Simulation summary

MACE-MPA-0 (machine-learned potential) gives rhombohedral RbNiP3O9 [No. 146] a lowest optical phonon at the zone centre (negative if imaginary) of 60.11 cm⁻¹.
DFT-PBE gives Sc2InAlO6 [R3] an elastic Debye temperature of 597.8 K.
DFT-r2SCAN predicts that orthorhombic CoNiPAs [No. 25] (at 4 GPa) has a volume of 12.6 Å³ per atom.
DFT-PBE gives rhombohedral B13C2 [No. 166] (+1.5% biaxial strain in the (10-10) plane, other dimensions held) a density of states within about 0.4 eV of the Fermi level of 0.212 states/eV per atom, an energy relative to the unstrained cell of 5.184 meV/atom and a mean in-plane stress, positive in tension of 7.972 GPa.
DFT-PBEsol predicts that hexagonal LuFe6Ge3Si3 [No. 187] (+2.4% uniaxial strain along [0001]) (remark: doubtful) has an energy relative to the unstrained cell of 6.376 meV/atom.
DFT-PBEsol gives ilmenite-type silver bismuthate (-1.6% biaxial strain in the (0001) plane) a lattice constant a of 5.612 Å, a lattice constant c of 15.77 Å, a density of 8.450 g/cm³, a mean distance to the nearest neighbour of 2.162 Å, a shortest distance from Bi to its first shell of neighbours of 2.128 Å and a longest distance from Bi to its first shell of neighbours of 2.189 Å. When unstrained AgBiO3 (ilmenite-type, R-3) is measured, a = 5.641, c = 16.118 Å (296 K, neutron powder diffraction) and the density is 8.18 g/cm³ (296 K, from unit cell, neutron powder diffraction).
DFT-PBEsol gives hexagonal HfMoN2 [No. 187] (-1.6% uniaxial strain along [1-100]) a density of states within about 0.2 eV of the Fermi level of 0.425 states/eV per atom, an energy relative to the unstrained cell of 1.609 meV/atom and a uniaxial stress, positive in tension of -2.251 GPa.
TPSS predicts that monoclinic InGa2AlP4 [No. 8] has a hole mass (harmonic mean over directions) of 0.236 m_e.